First-principles data

wurtzite GaN (P63mc), interstitial F, charge 0, spin 1/2, about Cs symmetry by PBEsol on HSE06 geometries (remark: this charge is never the stable one) → net spin on all the F atoms 0.09 electrons, net spin on all the Ga atoms 0.01 electrons, net spin on all the N atoms 0.90 electrons
amorphous In-Zn oxide (In:Zn = 1:2), O atom (bonded to 1 In and 3 Zn; 3.67 Å from the defect) at an O vacancy (charge +2; the missing O was bonded to 3 In and 2 Zn; nearest metals Zn at 2.2 Å, In at 2.4 Å, In at 2.4 Å, Zn at 2.4 Å and In at 2.6 Å) by r²SCAN (remark: not checked against measurements; a learned potential made the glass; without the cell's charged background, about 0.2 eV higher per unit of positive charge; with the core hole its sign may differ) → initial-state O 1s binding-energy shift (relative to its element's mean in the defect-free film) -0.04 eV, initial-state O 1s binding-energy shift (relative to the same atom without the defect) 0.12 eV